Computed values

Calculations on NaMgAl(CN2)F4 in Pnma, #62 with HSE06, on the structure from r2SCAN, of the electrons alone, at long wavelengths yield a HSE06 birefringence of 0.265 and a n_HSE06 of 1.515.